Simulation summary

Compound & Symmetry & System & Method & Remark & Result \\
\hline
a-InZnO (In:Zn = 1:2) & - & O atom (bonded to 1 In and 2 Zn; to 2 In and 2 Zn without the defect; 3.00 Å from the defect) at an O vacancy holding one H (charge -1; as H on metal; the missing O was bonded to 4 Zn; nearest metals Zn at 1.7 Å, Zn at 1.7 Å, Zn at 1.9 Å, Zn at 2.3 Å and Zn at 3.2 Å) & LAK on r2SCAN geometries & such values missed their lab check; a learned potential made the glass; it may ionize in a larger cell; metals trap two of the electrons, and in HSE06 such forms are almost never as stable as charge +1 & quadrupole coupling C_Q of ¹⁷O -2.39 MHz \\
TaN & P-62m & Co on Ta's site, the lowest of the inequivalent sites, rich limits set by the pure elements or spontaneous vacancies, ignoring other compounds & PBEsol on r2SCAN geometries & not checked against measurements; may not be converged with the cell's size & solution energy (Ta-rich, Co from bulk Co) 3.14 eV; solution energy (N-rich, Co from bulk Co) 0.46 eV \\
reaction Rh(C2H4)2(acac)* + H* → Rh(C2H4)2* + Hacac* on Rh(111) precovered with 10.2 H per nm² & - & 1.57 nm² cell, Hacac: acetylacetone (enol), acac: acetylacetonate & r2SCAN+rVV10//rev-vdW-DF2 & the same calculation in rev-vdW-DF2 missed its lab check on clean surfaces' barriers; only an estimate, as no saddle converged; the slab's lower magnetic state isn't used; the clean surface's cell may differ in width; the clean surface's value is doubtful & energy of the transition state less that on the clean surface, both relative to the gas 0.59 eV \\
NTi$_2$ & #136 & iron impurity atoms dissolved, rich limits set by the pure elements or spontaneous vacancies, ignoring other compounds & RPBE on r2SCAN geometries & the same calculation in r2SCAN missed its lab check & equilibrium activation energy of diffusion by Ti vacancies, from its most stable site (Ti-rich) 5.37 eV; equilibrium activation energy of diffusion by Ti vacancies, from its most stable site (N-rich) 3.49 eV \\
acetic acid adsorbed on amorphous Si3N4 with 4.3 F and 4.3 NH per nm² & - & coverage 0.86 per nm², intact & rev-vdW-DF2//r2SCAN+rVV10 & not checked against measurements; one small patch, and a learned potential made the glass; the surface is metastable, as it has a lower form; at best metastable, as a reacted form is lower in r2SCAN+rVV10 & adsorption energy (negative if bound) -0.72 eV \\
substitutional W on Si sites at the WSi$_2$(110)/TaN(0001) interface (tetragonal WSi$_2$, Ta-terminated WC-type TaN) & - & one antisite atom per 0.71 nm², matched at 4:9 surface cells, rotated by 0.2°, TaN strained by 3.1% and 2.3% & PBEsol & the same calculation in r2SCAN missed its lab check; an idealized interface, with no sites tried inside the TaN; the conductor would break within itself first & Rice-Wang change in the work of separation per antisite atom (negative if embrittling) (antisite atom on the TaN fracture surface) 2.32 eV \\
polar orthorhombic (Pca21) ZrO$_2$ with Ti on 12.5% of the cation sites & - & (001) film at -2% biaxial strain, one quasi-random Zr28Ti4O64 cell, uniform polarization reversal with the polar and spacer layers swapping roles & LDA & not checked against measurements & switching barrier 42.9 meV per formula unit; energy of the reversed state relative to the start, with the dopants left in place 0.9 meV per formula unit; spontaneous polarization (half the charge switched along c) 64.6 μC/cm² \\
the aqueous cleavage of the Si-H bond of Si(SiH3)(OH)2-H (a cluster model of silicon) by HF2⁻ with NH4⁺ & - & 3 further explicit waters, etchant at 1 mol/L, its parts already together, associative path & r2SCAN-D4/SMD//B3LYP-D4 & this method missed its lab check; the change with temperature is unreliable & log10 of the Eyring rate per bond in s⁻¹ (80 °C, 1 mol/L of preassociated etchant) 4.5 \\
HfO$_4$Zr & #7 & La dopant on a Hf site complexed with a vacancy on the O sublattice, polar orthorhombic phase, Hf and Zr in alternate (001) planes, charge -2, spin 1/2, on the O site with 2 Hf and 1 Zr at a mean 2.11 Å, about C1 symmetry, nucleus: Zr with 7 O at 2.00 to 2.29 Å, with the most spin & HSE06 & - & net spin on the atom (in its Voronoi cell) 0.244 electrons; net s spin on the atom (in its PAW sphere) 0.018 electrons; net p spin on the atom (in its PAW sphere) 0.002 electrons; net d spin on the atom (in its PAW sphere) 0.156 electrons; net f spin on the atom (in its PAW sphere) 0.001 electrons \\
interstitial H in amorphous In2O3 (in cells of 150 atoms) & - & - & HISS & a learned potential made the glass; not checked against measurements; in r2SCAN it would probably ionise first at most sites; a larger cell would probably lower r2SCAN's barrier at most sites & standard deviation over sites of the lowest single-hop barrier (charge -1, H moves among the metals) 0.40 eV \\
otherwise uncovered (110) surface of AlSb & - & reaction AsH3(g) + CH3* → AsH2* + CH4(g) (exchange with a surface group; the molecule's H atom bonds to the surface group's C atom, and the rest of the molecule stays on the surface) at a surface Al atom, a neighbouring Sb bears H, 1.61 nm² cell & r2SCAN+rVV10 & not checked against measurements & adsorption energy before reaction (negative if bound) -0.88 eV; reaction energy (from the separated reactants to the separated products) -0.80 eV; reaction energy (from the separated reactants to the adsorbed products, before desorption) -1.02 eV; desorption energy of the gaseous product 0.22 eV \\
Ir(111) slab with a p(2×2) array of O adatoms in threefold fcc positions (¼ monolayer) & - & I atom (bonded to Ti, and to Ir of the surface) of intact adsorbed TiI4, coverage 0.98 per nm² & RPBE ΔSCF on r2SCAN+rVV10 geometries & not checked against measurements; at best metastable, as a reacted form is lower; a bond of the surface opens & core-level I 3d5/2 binding-energy shift (relative to I bonded to Ti in gaseous titanium tetraiodide, after adding the adsorbate-free surface's work function) -1.71 eV \\